Q: What does PBEsol give for Ga5P2As2Sb [No. 119]?
A: The average volume per atom is 22.7 Å³ per atom.

Q: What does PET-OMat-S (machine-learned potential) give for Fe3Co2Ni [P4/mmm] (-2.4% biaxial strain in the (001) plane)?
A: The average volume per atom is 11.4 Å³ per atom.